SiH3OC(CF3)(CHC(CF3)(O)) adsorbed on Rh(211) by rev-vdW-DF2 (remark: some starts fell apart, so it may be short-lived) -> longest C-F bond length in the adsorbate 1.37 Å